transition-state theory on r2SCAN+rVV10 predicts that the reaction Hf(NMe2)4 → HfC8H24N4(H)* (in which the surface's O-H bond parts, with what it took from the surface in brackets; Hf(NMe2)4 = tetrakis(dimethylamido)hafnium) at a full inhibitor layer of butanoic acid (bound by nPrCOOH + OH* → C4H7O2* + H2O; 5.0 per nm²), less one molecule per cell, on amorphous HfO<sub>2</sub> with 6.7 OH per 100 Å² of surface (10 Pa gas pressure, 1.19 nm² cell) (remark: not checked against measurements; one patch of a glass that a learned potential made; with estimated vibrations) has a log10 of the forward prefactor in s⁻¹ at 250 °C, with the adsorbed state as the initial state of 9.9 and a log k (base 10, k in s⁻¹) for the surface reaction from the adsorbed state at 250 °C of 0.2.

rev-vdW-DF2//r2SCAN+rVV10 gives the reaction Hf(MeCp)2Me(OMe) → Hf(MeCp)2(OMe)* + Me* (Hf(MeCp)2Me(OMe) = methoxo(methyl)bis(methylcyclopentadienyl)hafnium) at a full inhibitor layer of aniline (bound by aniline → C6H6N* + ½ H2; 2.7 per nm²), less one molecule per cell, on bare W(110) (1.48 nm² cell) (remark: not checked against measurements; a lower path may exist; an unconfirmed saddle) a transition-state energy relative to the separated reactants of -0.02 eV, an activation energy from the adsorbed state of 0.99 eV and a ΔE<sub>TS</sub> = E<sub>TS</sub>(with inhibitor) − E<sub>TS</sub>(without inhibitor), best site on each surface of 2.52 eV.

r2SCAN+rVV10 gives the reaction O-H* + WCl5 → O-WCl4* + HCl on O-terminated TiN(111) with 1 ML O on the sites of the next N layer and H on 1/3 of the O atoms (0.93 nm² supercell) (remark: not checked against measurements; other bonds change too) a reaction energy with the products still adsorbed, referenced to the separated reactants of -0.86 eV, a reaction energy between isolated reactants and isolated products of -0.59 eV and an energy cost of desorbing the volatile by-product of 0.28 eV.

rev-vdW-DF2//r2SCAN+rVV10 predicts that RuO4 adsorbed on a full inhibitor layer of (dimethylamino)dimethyl(octyl)silane (bound by SiMe2(nOct)(NMe2) → SiC12H28N* + ½ H2; 1.9 per nm²), less one molecule per cell, on bare Ru(0001) (1.57 nm² cell) (remark: not checked against measurements; the reference layer relaxed to a lower form) has an adsorption energy for molecular (undissociated) adsorption, negative if favorable of -3.64 eV.

transition-state theory on rev-vdW-DF2//r2SCAN+rVV10 predicts that the reaction [C6H6N]* + CoCp(CO)2 → C5H5* + [C6H6N]Co(CO)2 (CoCp(CO)2 = dicarbonyl(cyclopentadienyl)cobalt) at a full inhibitor layer of aniline (bound by aniline → C6H6N* + ½ H2; 5.4 per nm²), less one molecule per cell, on clean Cu(111) surface (10 Pa gas pressure, 1.48 nm² cell) (remark: not checked against measurements; a higher saddle may lie on the way; a lower path may exist; an inhibitor lifts off the surface, over an unknown barrier; from a constrained structure, not a true saddle; with estimated vibrations) has an Arrhenius activation energy for reaction from the adsorbed state (250 °C) of 2.67 eV, a log k (base 10, k in s⁻¹) for the surface reaction from the adsorbed state at 250 °C of -13.1 and a log10 of the reaction probability at 250 °C of -27.5.

transition-state theory on HSE06-D3(BJ)//r2SCAN+rVV10 gives (1,3-cyclohexadiene)(methylcyclopentadienyl)iridium adsorbed on a full inhibitor layer of (dimethylamino)trimethylsilane (bound by SiMe3(NMe2) + H* → SiC3H9* + C2H7N; 0.7 per nm²) on methylated amorphous SiO<sub>2</sub> with 2.8 Si-CH<sub>3</sub>/nm² and 1.4 OH/nm² (model of SiOCH) (1.45 nm² supercell) (remark: not checked against measurements; one patch of a glass that a learned potential made; the slab may have a lower form; with estimated vibrations) an Arrhenius E<sub>des</sub> for intact molecular desorption at 250 °C of 0.67 eV, a log10 of the first-order rate constant for molecular desorption in s⁻¹ at 150 °C of 10.2, a log10 of the first-order rate constant for molecular desorption in s⁻¹ at 250 °C of 11.8 and a log10 of the first-order rate constant for molecular desorption in s⁻¹ at 350 °C of 12.8.